DFT results

Cr3Ir7 [C2/m] by MACE-MPA-0 (machine-learned potential) → shear modulus (Hill average) 211.6 GPa, Young's modulus (Hill average) 517.7 GPa, Poisson's ratio (Hill average) 0.224, longitudinal speed of sound in a polycrystal 5.759 km/s, transverse speed of sound in a polycrystal 3.436 km/s, elastic Debye temperature 470.7 K
CIn₃NP₂Si [Pm, monoclinic] by MACE-MPA-0 (machine-learned potential) → shear modulus (Hill average) 30.98 GPa, Young's modulus (Hill average) 82.87 GPa, Poisson's ratio (Hill average) 0.338, Vickers hardness (empirical estimate) 4.678 GPa, longitudinal speed of sound in a polycrystal 4.903 km/s, transverse speed of sound in a polycrystal 2.428 km/s
NbAs2 [C2/m], started as C2/m by PBEsol → shear modulus (Hill average) 97.74 GPa, Young's modulus (Hill average) 237.7 GPa, Poisson's ratio (Hill average) 0.216, longitudinal speed of sound in a polycrystal 5.961 km/s, transverse speed of sound in a polycrystal 3.588 km/s, elastic Debye temperature 453.3 K
Zr2Ni2Cu [C2/c] by PET-OMat-S (machine-learned potential) → shear modulus (Hill average) 29.01 GPa, Young's modulus (Hill average) 81.41 GPa, Poisson's ratio (Hill average) 0.403, longitudinal speed of sound in a polycrystal 4.794 km/s, transverse speed of sound in a polycrystal 1.933 km/s, elastic Debye temperature 261.2 K
BaCu₃Si [P4/nmm, tetragonal] by SevenNet-0 (machine-learned potential) → shear modulus (Hill average) 19.31 GPa, Young's modulus (Hill average) 51.72 GPa, elastic constant C11 71.73 GPa, elastic constant C12 41.86 GPa, elastic constant C13 43.16 GPa, elastic constant C33 85.58 GPa
InGaAl3Sb5 [R3m], R3m order with 21% unlike pairs by PET-MAD-S 1.6 (machine-learned potential) → shear modulus (Hill average) 25.03 GPa, Young's modulus (Hill average) 64.05 GPa, elastic constant C11 86.30 GPa, elastic constant C12 31.46 GPa, elastic constant C13 26.23 GPa, elastic constant C33 94.95 GPa
CuPt₁₂Ti₃ [P4/mmm, tetragonal], fixed Mn₃Pt₁₂Cu cell by SevenNet-0 (machine-learned potential) → shear modulus (Hill average) 54.21 GPa, Young's modulus (Hill average) 151.0 GPa, elastic constant C11 291.7 GPa, elastic constant C12 210.3 GPa, elastic constant C13 205.9 GPa, elastic constant C33 291.4 GPa
Ba2ZnMg [Imm2] by PET-OMat-S (machine-learned potential) → shear modulus (Hill average) 9.16 GPa, Young's modulus (Hill average) 23.39 GPa, Poisson's ratio (Hill average) 0.277, longitudinal speed of sound in a polycrystal 2.680 km/s, transverse speed of sound in a polycrystal 1.488 km/s, elastic Debye temperature 148.7 K
In3Al2N4Sb [R3m] by SevenNet-l3i5 (machine-learned potential) → shear modulus (Hill average) 31.14 GPa, Young's modulus (Hill average) 83.77 GPa, elastic constant C11 133.0 GPa, elastic constant C12 60.21 GPa, elastic constant C13 65.16 GPa, elastic constant C33 172.1 GPa
BFe₂Pd [Cmcm, orthorhombic] by PET-OMat-S (machine-learned potential) → shear modulus (Hill average) 74.87 GPa, Young's modulus (Hill average) 197.3 GPa, Poisson's ratio (Hill average) 0.318, longitudinal speed of sound in a polycrystal 5.655 km/s, transverse speed of sound in a polycrystal 2.924 km/s, elastic Debye temperature 440.2 K
CrCo7 [P-6m2] by PBEsol (remark: doubtful) → shear modulus (Hill average) 134.4 GPa, Young's modulus (Hill average) 339.1 GPa, elastic constant C11 422.6 GPa, elastic constant C12 163.5 GPa, elastic constant C13 119.7 GPa, elastic constant C33 477.4 GPa
BeMg₂SSe₂ [Imm2, orthorhombic] by PBEsol → shear modulus (Hill average) 21.01 GPa, Young's modulus (Hill average) 56.46 GPa, Poisson's ratio (Hill average) 0.343, longitudinal speed of sound in a polycrystal 5.273 km/s, transverse speed of sound in a polycrystal 2.575 km/s
IrLiSiZr [F4̄3m, cubic] by MACE-MPA-0 (machine-learned potential) → shear modulus (Hill average) 80.78 GPa, Young's modulus (Hill average) 214.3 GPa, elastic constant C11 279.0 GPa, elastic constant C12 169.6 GPa, elastic constant C44 105.0 GPa, Poisson's ratio (Hill average) 0.327
In₄PSb₃ [I222, orthorhombic] by PET-OMat-S (machine-learned potential) → shear modulus (Hill average) 21.32 GPa, Young's modulus (Hill average) 56.09 GPa, Poisson's ratio (Hill average) 0.315, longitudinal speed of sound in a polycrystal 3.436 km/s, transverse speed of sound in a polycrystal 1.785 km/s, elastic Debye temperature 199.4 K
Ni₃PdPtY [Imma, orthorhombic] by SevenNet-0 (machine-learned potential) → shear modulus (Hill average) 54.07 GPa, Young's modulus (Hill average) 145.4 GPa, Poisson's ratio (Hill average) 0.345, longitudinal speed of sound in a polycrystal 4.738 km/s, transverse speed of sound in a polycrystal 2.305 km/s, elastic Debye temperature 309.9 K
Ba₂O₆SnZr [P4/mmm, tetragonal] by SevenNet-l3i5 (machine-learned potential) → shear modulus (Hill average) 89.27 GPa, Young's modulus (Hill average) 222.3 GPa, Poisson's ratio (Hill average) 0.245, longitudinal speed of sound in a polycrystal 6.425 km/s, transverse speed of sound in a polycrystal 3.732 km/s, elastic Debye temperature 499.5 K
CdPbS₄Sn₂ [Imma, orthorhombic] by PET-OMat-S (machine-learned potential) → shear modulus (Hill average) 23.67 GPa, Young's modulus (Hill average) 62.15 GPa, Poisson's ratio (Hill average) 0.313, longitudinal speed of sound in a polycrystal 3.874 km/s, transverse speed of sound in a polycrystal 2.021 km/s, elastic Debye temperature 231.6 K
C₄H₂₀B₄Br₂N₂O₆ [P1̄, triclinic], at p = 3 GPa by MACE-MPA-0+D3(BJ) (machine-learned potential) → shear modulus (Hill average) 8.20 GPa, Young's modulus (Hill average) 22.51 GPa, Poisson's ratio (Hill average) 0.373
Be2Sn2P3Sb [C2], on the lattice of Be2Sn2P3As by PBEsol → shear modulus (Hill average) 46.28 GPa, Young's modulus (Hill average) 118.2 GPa, Poisson's ratio (Hill average) 0.277, longitudinal speed of sound in a polycrystal 5.558 km/s, transverse speed of sound in a polycrystal 3.086 km/s, elastic Debye temperature 376.5 K
Na₄O₅Se [I4, tetragonal] by PBEsol → shear modulus (Hill average) 26.68 GPa, Young's modulus (Hill average) 65.59 GPa, elastic constant C11 55.24 GPa, elastic constant C12 27.44 GPa, elastic constant C13 32.95 GPa
CuSbSr₂ [Fm3̄m, cubic] by PBEsol → shear modulus (Hill average) 24.02 GPa, Young's modulus (Hill average) 59.70 GPa, elastic constant C11 76.46 GPa, elastic constant C12 19.75 GPa, elastic constant C44 21.50 GPa
TaNbRu4Co2 [Pmm2] by SevenNet-0 (machine-learned potential) → shear modulus (Hill average) 45.36 GPa, Young's modulus (Hill average) 127.9 GPa, Poisson's ratio (Hill average) 0.410, longitudinal speed of sound in a polycrystal 5.032 km/s, transverse speed of sound in a polycrystal 1.963 km/s, elastic Debye temperature 274.6 K
LiSr2AgP2 [P-6m2], on the lattice of LiBa2AgP2 by SevenNet-0 (machine-learned potential) → shear modulus (Hill average) 12.94 GPa, Young's modulus (Hill average) 33.37 GPa, elastic constant C11 62.57 GPa, elastic constant C12 35.45 GPa, elastic constant C13 10.05 GPa, elastic constant C33 30.03 GPa
Co₂Cu₃Mo₃ [R32, rhombohedral], fixed Mo₃Rh₂Cu₃ cell by MACE-MPA-0 (machine-learned potential) → shear modulus (Hill average) 55.76 GPa, Young's modulus (Hill average) 146.1 GPa, elastic constant C11 186.2 GPa, elastic constant C12 79.78 GPa, elastic constant C13 99.50 GPa, elastic constant C33 236.8 GPa